DFT results

a free-standing (101) film of 8 cation layers cut from polar orthorhombic (Pca21) Hf0.5Zr0.5O2, polar axis c, Hf and Zr in alternate planes, with 1 × (Cl⁻ added on the positive face and H⁺ added on the negative face) per 37 Å² cell | one-shot HSE06 on r²SCAN+rVV10 orbitals and geometries (remark: not checked against measurements; the bare film is only metastable) | energy of reaction of the pristine film with HCl, per charge pair formed on its faces (negative if exothermic): -3.297 eV
alpha-quartz SiO₂ in P3₂21, Zr–C complex (Zr_{Si}–C_{O}), lowest-energy configuration for each charge state | DFT-HSE06 (remark: depends on the cell's size; not checked against measurements) | gradient of formation energy against tensile biaxial strain, (001) plane, charge +2, p-type limit (EF at VBM): -57 meV/% | lowest slope of formation energy vs. tensile strain among defect orientations, uniaxial stress along [100], charge +2, Fermi level at the valence band maximum: -129 meV/% | formation energy change per unit tensile strain under [100] uniaxial stress, highest value over orientations, q = +2, EF at the valence band maximum: 65 meV/%
amorphous oxide of In and Ga in the atomic ratio 1:2, O atom (bonded to 1 In and 2 Ga at 1.82 to 2.17 Å), defect-free, melt-quenched sample 8 | DFT-r2SCAN (remark: such values missed their lab check; a learned potential made the glass) | ¹⁷O quadrupole coupling C_Q (eQV_zz/h): 6.13 MHz | electric field gradient asymmetry parameter: 0.03
bare Ru(0001), band of the skeletal bend at CH bonded to two C and Ru (the 3rd highest in wavenumber of 3 such; 3 modes per cell) at the reacting site after the step RuCp2 → Ru(C5H5)* + C5H5*, 1.0 nm² cell | r²SCAN+rVV10 (remark: the product may have lower forms) | relative contribution of the named vibration to the band: 73 %
YAG (Y3Al5O12) in Ia-3d, Pd on Al's site, on the 16a site with 6 O neighbours at a mean 1.92 Å | DFT-HSE06 | maximum stable charge state, q_max: 1 e | lowest thermodynamically stable charge state: -3 e
a-In–Ga–Zn–O with cation ratio In:Ga:Zn = 2:1:3, O atom (bonded to 1 In, 1 Ga and 1 Zn; 3.31 Å from the defect) at an O vacancy (charge 0; the missing O was bonded to 1 Ga and 2 Zn; nearest metals Ga at 1.4 Å, Zn at 1.5 Å, Zn at 2.1 Å, Zn at 3.1 Å and In at 3.5 Å) | LAK on r²SCAN geometries (remark: such values missed their lab check; a learned potential made the glass) | ¹⁷O quadrupole coupling C_Q (eQV_zz/h): 2.97 MHz
(Li, Y)-codoped ZnO in the rocksalt structure (4.17% and 4.17% of cation sites, respectively), no applied stress, one SQS realization with cell contents Zn₄₄Li₂Y₂O₄₈ | DFT-PBEsol (remark: not checked against measurements) | a-axis length: 4.288 Å
oxygen vacancy (V_O) in amorphous indium titanium oxide with In:Ti = 5:1, site average | DD-PBE0 + transition-state theory with r²SCAN prefactors (remark: a learned potential made the glass; not checked against measurements; leaves out hops that are too fast for the theory, which lowers the mean) | log10 k_hop(400 °C) in s⁻¹, minimum-Em vacancy jump, vacancy charge +2: 8.7